Simulation summary

According to r2SCAN+rVV10, trigonal Ca₅S₄Br₂ [P-3m1] has a density of 2.92 g/cm³, an energy above competing phases of 45 meV/atom and a cohesive energy of 4.78 eV/atom. At the DFT-PBE level, tetragonal La₄Ce₃O₁₀Te₂ [I4/mmm] shows a density of 6.71 g/cm³, an energy above competing phases of 28 meV/atom and a cohesive energy of 6.66 eV/atom. At the DFT-PBE level, half-Heusler MgPtSb shows a density of 8.82 g/cm³, an energy above competing phases of -89 meV/atom, a cohesive energy of 3.94 eV/atom and a states at Fermi level of 0.44 per eV per atom. At the r2SCAN+rVV10 level, RbSbTe2 [R-3m] shows a density of 5.21 g/cm³, an energy above competing phases of -3 meV/atom and a cohesive energy of 2.76 eV/atom. At the DFT-r2SCAN level, TaMnGe [P-62m] shows a density of 11.40 g/cm³, an energy above competing phases of -35 meV/atom, a cohesive energy of 5.36 eV/atom and a states at Fermi level of 0.40 per eV per atom. At the r2SCAN+rVV10 level, ZrNBr [R-3m] shows a density of 5.48 g/cm³, an energy above competing phases of -190 meV/atom and a cohesive energy of 6.03 eV/atom. At the DFT-PBE level, orthorhombic ordered AgTe₀.₅Se₀.₅ [P2₁2₁2₁] shows a density of 6.84 g/cm³ and a cohesive energy of 2.57 eV/atom. According to DFT-PBE, CsAg3Se2 [P-3m1] has a density of 4.71 g/cm³, an energy above competing phases of -56 meV/atom and a cohesive energy of 2.74 eV/atom.